Computed values

reaction of Nb(CH3)3Cl2 with Si2H6 to form Nb(SiH3)(CH3)2Cl2 and SiH3CH3 in the gas phase; ωB97X-D3(BJ); entropy of the singlet transition state relative to the separated reactants at 298 K and 1 bar: -215.4 J/(mol K); vibrational zero-point component of Δ‡H on the singlet PES referenced to the separated reactants: 24.9 kJ/mol